Q: What does MS-B86bl give for antiperovskite Mg₃NAs (at 10 GPa)?
A: The theoretical band gap is 1.8 eV.